First-principles data

formula	space group	functional	result
CeLaO₂I₂	No. 99	r2SCAN+rVV10	other spins edge below the valence band top 2.33 eV; other spins edge above the conduction band bottom 0.57 eV
Al₂AuPt₉	No. 123	r2SCAN meta-GGA	absorption of a small sphere in water (400 to 700 nm) 14 μm²/μm³; absorption of a small sphere in water (700 to 1350 nm) 4.2 μm²/μm³
Ba2SrAg2	P4/mbm	r2SCAN meta-GGA	width of hyperbolic range 0.00 eV; mean interband ε2 from 800 to 2500 nm 34
Ti₅Si₄	No. 62	r2SCAN meta-GGA	electrons per atom (filled shells, Ti 3d) 3.0; band centre from the Fermi level (filled shells, Ti 3d) -1.73 eV; electrons per atom (filled shells, Si 3p) 3.1; band centre from the Fermi level (filled shells, Si 3p) -3.21 eV
PdCaSr	No. 14	r2SCAN meta-GGA	reflectance (450 nm) 37 %; reflectance (550 nm) 56 %; reflectance (633 nm) 62 %; reflectance (650 nm) 63 %
IrTl₃F₇	No. 8	r2SCAN+rVV10	electron density of states mass 24 m_e; effective density of conduction states at 300 K 3e+21 per cm³; distance to the next conduction band of its spin 2.35 eV; hole mass 3.5 m_e; hole density of states mass 2.9 m_e; effective density of valence states at 300 K 1.3e+20 per cm³
Mo₃BaAs₃	No. 176	r2SCAN meta-GGA	reflectance (450 nm) 48 %; reflectance (550 nm) 47 %; reflectance (633 nm) 43 %; reflectance (650 nm) 41 %
V₃AgO₈	No. 12	r2SCAN meta-GGA	electrons per atom (filled shells, Ag 4d) 9.8; band centre from the valence band top (filled shells, Ag 4d) -1.65 eV; electrons per atom (filled shells, V 3d) 2.9; band centre from the valence band top (filled shells, V 3d) -4.49 eV; electrons per atom (filled shells, O 2p) 4.8; band centre from the valence band top (filled shells, O 2p) -3.54 eV
calcium hexafluoroarsenate	No. 122	r2SCAN meta-GGA	quadrupole coupling size (As) 53.2 MHz; highest NQR line (As) 26.6 MHz
Mn₅HgBr₁₂	No. 12	HSE06 hybrid DFT	theoretical band gap with spin-orbit coupling 3.10 eV
AgRuY₂	No. 123	r2SCAN meta-GGA	nearest neighbours (Y–Ag) 3.03 Å; nearest neighbours (Y–Ru) 3.03 Å
Ra₂NpO₁₀P₂	No. 12	r2SCAN+U	sizes of spin moments (with spin-orbit coupling, Np) 0.75 μB; net spin moment (with spin-orbit coupling) 0.94 μB per formula unit